OH-terminated α-cristobalite SiO$_{2}$(101), 4.9 single SiOH/nm², reaction O-Si(OEt)3* → O-Si(OH)(OEt)2* + CH2=CH2 (alkene elimination; following O-H* + Si(OEt)4 → O-Si(OEt)3* + EtOH; the grafted Si is bonded to one O of the surface), slab model with a 1.63 nm² lateral cell; rev-vdW-DF2//r2SCAN+rVV10 (remark: not checked against measurements); reaction energy to the separated products: 0.97 eV; ΔE$_{r}$ at the best site identified, products at infinite separation: 0.82 eV; ΔE$_{rxn}$ (adsorbed products, before desorption): 0.65 eV; ΔE$_{des}$ of the gaseous product: 0.31 eV